DFT results

SnSi3GeC3 (Cm) by GFN1-xTB (tight binding) → V/N 15 Å3/atom
ordered W0.5Mo0.5S1.5Se0.5 (Pm), sheet, N = 2 layers by PBE+D3(BJ) → avg. NN distance r_NN 2.422 angstrom, out-of-plane distance between the outermost atoms 9.433 angstrom, average layer spacing d_avg 6.137 angstrom
Zr3VO8 (Immm), (001) surface, 3.4 Å film by GGA-PBE → WF 5.3 eV
Y2GaAlN4 (Cm), (010) surface, 5.2 Å film by HSE06@PBE → calculated smallest direct gap 2.254 eV
InAl2P3 (Imm2) by GGA-PBEsol → unit cell dimension a 3.960 angstrom, unit-cell edge length b 11.87 angstrom, lattice constant c 5.602 angstrom, mass density 3.300 g/cm^3, avg. NN distance r_NN 2.391 angstrom, shortest interatomic contact 2.363 angstrom
AuAgZn2 (Fm-3m), (110) facet, 4.4 Å thick film by r2SCAN+rVV10 → density of states within about 0.2 eV of the Fermi energy 0.527 states/eV per atom
InN (indium(III) nitride), (11-20) facet, 3.6 Å thick film by MACE-MPA-0 (machine-learned potential) → surface energy γ 1.0 J m⁻²
orthorhombic magnesium silicon nitride (Pna21), (010) facet, 12.9 Å thick film by GGA-PBEsol → IP 5.5 eV